Calculated properties

Q: What does HSE give for Ta$_2$VFe$_3$Sb$_3$ [Imm2]?
A: The calculated band gap is 1.5 eV.

Q: What does r²SCAN give for LiMnTe$_2$ [I4$_1$/amd]?
A: The largest atomic moment is 4.14 μB, the magnetisation is 0.48 T, the size of the spin polarisation at Fermi level is 100 % and the lead of parallel spins over the best other order is 37.1 meV per magnetic atom.

Q: What does PBEsol, harmonic give for Na2Li2BaTe3 [P4mm] (element: Ba)?
A: The lowest optical phonon at Γ (negative if imaginary) by PBEsol is 37 cm⁻¹, the highest phonon at Γ without the LO shift by PBEsol is 343 cm⁻¹, the lowest phonon among the waves that double the cell (negative if imaginary) by PBEsol is 14 cm⁻¹, the most imaginary phonon (negative, or 0 if there is none) by PBEsol is 0 cm⁻¹, the top of the phonon spectrum by PBEsol is 373 cm⁻¹ and the mean phonon frequency by PBEsol is 148 cm⁻¹.

Q: What does r2SCAN+rVV10 give for KBrO$_3$ [R3m]?
A: The density is 3.43 g/cm³ and the cohesive energy is 2.91 eV/atom.
Experiment gives it a density of 3.27 g/cm³.